Simulation summary

DFT-r2SCAN run on cubic NaHoPd₆O₈ (Pm-3) finished: volume per atom = 11.9 Å3/atom
DFT-r2SCAN run on tetragonal Ca₂MnPd₃Sb₄ (P-4m2) finished: volume per atom = 22.8 Å3/atom
r²SCAN+U run on In2Nb6VCl18 (R-3) finished: volume per atom = 22.9 Å3/atom
r²SCAN+U run on monoclinic AgPuRuO₆ (C2/c) finished: volume per atom = 13.3 Å3/atom
DFT-r2SCAN run on VMnPd2 (P4/mmm) finished: volume per atom = 14.5 Å3/atom
DFT-r2SCAN run on tetragonal Ba₂Ir₃PdSn₄ (P-4m2) finished: volume per atom = 23.6 Å3/atom
r²SCAN+U run on tetragonal Rb₂BaPuF₈ (I-4m2) finished: volume per atom = 18.7 Å3/atom
DFT-r2SCAN run on cubic MgNiIrIn (F-43m) finished: volume per atom = 15.3 Å3/atom
DFT-r2SCAN run on tetragonal cobalt mercury thiocyanate (HgCo(SCN)₄) (I-4) finished: volume per atom = 20.2 Å3/atom
DFT-r2SCAN run on rhombohedral calcium nitride fluoride (Ca₂NF) (R3m) finished: volume per atom = 15.6 Å3/atom
DFT-r2SCAN run on orthorhombic SrAu₂Ga₅ (Immm) finished: volume per atom = 19.9 Å3/atom
DFT-r2SCAN run on tetragonal Cr₂Ni₉Sn (P4/mmm) finished: volume per atom = 11.5 Å3/atom
DFT-r2SCAN run on CrMnCoGa (Imm2) finished: volume per atom = 12.9 Å3/atom
DFT-r2SCAN run on monoclinic Sr₂PdCu₂ (C2/m) finished: volume per atom = 24.8 Å3/atom
r²SCAN+rVV10 run on monoclinic SrAgCrTe₃ (P2₁/m) finished: volume per atom = 27.2 Å3/atom
r²SCAN+U+rVV10 run on monoclinic RbBaFe₂Cl₈ (C2/m) finished: volume per atom = 30.2 Å3/atom
r²SCAN+U run on tetragonal RaCo₂CmO₅ (P4/mmm) finished: volume per atom = 13.3 Å3/atom
DFT-r2SCAN run on Rh5CuZn6 (Immm) finished: volume per atom = 13.2 Å3/atom
DFT-r2SCAN run on Ta2WGa2 (P4/mbm) finished: volume per atom = 15.9 Å3/atom
DFT-r2SCAN run on cubic FeCoGaGe (F-43m) finished: volume per atom = 11.9 Å3/atom
DFT-r2SCAN run on BaRu4Sb12 (Im-3) finished: volume per atom = 24.3 Å3/atom
DFT-r2SCAN run on orthorhombic NiPt₆Al₂ (Fmmm) finished: volume per atom = 14.2 Å3/atom
DFT-r2SCAN run on tetragonal CeOs₄B₄ (P4₂/n) finished: volume per atom = 12.7 Å3/atom
DFT-r2SCAN run on monoclinic Zr₄Mn₃Ir (P2/m) finished: volume per atom = 18.4 Å3/atom